Simulation summary

- Li2BaMg2Si2 (R-3m), (10-10)-oriented surface, 5.2 Å thick: BLYP density of states within about 0.2 eV of the Fermi energy 0.352 states/eV per atom
- Sc3AuIn2 (P4/mmm), gallium substitutional on indium, 1 of 8 replaced: HSE03 density of states within about 0.4 eV of the Fermi energy 0.597 states/eV per atom
- Y5InAl4 (P4/mmm): r2SCAN cell volume per atom 24.0 Å3/atom
- CsAu2P (Cmcm): GAM (remark: doubtful: it includes the strain energy of another functional's geometry) E_f -0.41 eV per atom
- NbCoP (P-62m), (10-10)-oriented surface, 10.4 Å thick: PBEsol specific surface energy 2.89 J/m^2
- Ca2AuGa (Amm2), (010) surface, 8.2 Å film: PBEsol specific surface energy 0.79 J/m^2
- HfAg5 (P4/mmm): HSE06 cell volume per atom 18.4 Å3/atom
- CaCuAs (I41md), (110)-oriented surface, 4.3 Å thick: LDA ionization potential (IP) 3.93 eV
- Ti2ZnAl3 (Cmmm), (100)-oriented surface, 3.8 Å thick: PBEsol density of states within about 0.2 eV of the Fermi energy 1.310 states/eV per atom
- cubic BaMoO3: PBEsol+DMFT largest lasting magnetic moment of any d shell in the paramagnetic regime 0.484 μB, largest instantaneous d-shell moment m_inst 1.792 μB
- Mg2LaPt2 (I4/mmm), gold substitutional on platinum, 1 of 10 replaced: PET-OMat-S (machine-learned potential) ΔE_sub 0.57 eV
- Ba2SrRuO6 (R-3), fluorine substitutional on oxygen, 1 of 18 replaced: HSE03 (remark: not the ground state) density of states within about 0.4 eV of the Fermi energy 0.048 states/eV per atom, spin polarization ratio near the Fermi energy 98.62 %, total magnetic moment per cell 7 μB, maximum site-projected spin moment 1.695 μB
- MgIn8 (I4/mmm), tin substitutional on magnesium, 1 of 4 replaced: PET-MAD-S 1.6 (machine-learned potential) ΔE_sub 0.48 eV
- Mg4N2HF (Imma): r2SCAN median ħω of optical transitions 7.292 eV
- TaOsSb (F-43m), (110) surface, 6.5 Å film: PET-MAD-S 1.6+D3(BJ) (machine-learned potential) specific surface energy 2.48 J/m^2
- CaAg4Al6 (P-6m2), Cd substituting for Ag (9-fold site), 1 in 12: SCAN (remark: doubtful: it includes the strain energy of another functional's geometry) ΔE_sub 1.06 eV
- In5Al3P3As5 (Pm): PBEsol calculated widest band gap in the vicinity of the Fermi level 0.710 eV, calculated E_gap (HOMO-LUMO) 0.710 eV
- RbMnI3 (P63/mmc), cobalt substitutional on manganese, 1 of 6 replaced: HSE06 (remark: doubtful) calculated widest band gap in the vicinity of the Fermi level 2.890 eV
- Cs4CdZnPb2 (C2/m), mercury substitutional on zinc, 1 of 4 replaced: mBEEF (remark: doubtful: it includes the strain energy of another functional's geometry) ΔE_sub -0.56 eV
- In4Ga4N7As (Pm), cadmium substitutional on gallium (site 2 of 4), with 25% cadmium: r2SCAN a 6.108 Å, lattice parameter b 3.353 Å, lattice parameter c 11.85 Å, average distance from the dopant site to its 4 nearest neighbors 2.306 Å, change in average atomic volume 3.767 %
- TiNbSi (P31m), tungsten substitutional on titanium, 1 of 9 replaced: optB88-vdW (remark: doubtful: it includes the strain energy of another functional's geometry) ΔE_sub 1.23 eV
- In4P3As (P3m1), (11-20) surface, 8.4 Å film: HSE06 calculated energy band gap 2.06 eV
- NiAu2In (I4/mmm), (100)-oriented surface, 4.0 Å thick: HISS workfunction 4.46 eV
- cubic Laves phase GdNi2, neutral oxygen interstitial defect, 24 atoms/cell: r2SCAN (remark: doubtful) total magnetic moment per cell 56.45 μB